Simulation summary

We ran HSE06@PBE on HfSSe [P2/m] and found that its calculated band gap is 1.20 eV.
We ran DFT (LDA) on Pt4S3Se3Te2 [Pm] and found that its cell volume per atom is 20.3 A^3/atom.
When Ge4N8SiSn [Pm] (-0.8% uniaxial strain along [100]) is calculated with MACE-MPA-0+D3(BJ) (machine-learned potential), the cell volume per atom is 12.7 A^3/atom.
When Hf2SnGeO8 [Cmmm] (-0.75% biaxial strain in the (010) plane) is calculated with DFT-r2SCAN, the first-shell Hf bond distance (max.) is 2.087 Å.
We ran HSE06@PBE on RbAu3Se2 [P-3m1] (+1.2% biaxial strain in the (0001) plane) and found that its calculated E_g (direct) is 2.377 eV.
We ran r²SCAN+rVV10 on Pb4Si3Sn3 [Cm] and found that its calculated band gap is 0.00 eV.
We ran DFT-PBEsol on BaPbAl4Te8 [P422] (remark: doubtful: it includes the strain energy of another functional's geometry) and found that its formation energy is -0.61 eV/atom.
We ran DFT-PBE on lanthanum lutetium oxide (LaLuO3) [P3m1] and found that its low-frequency dielectric constant is 23.5. As measured, LaLuO3 (perovskite, Pnma) has a static permittivity of 22 (single crystal).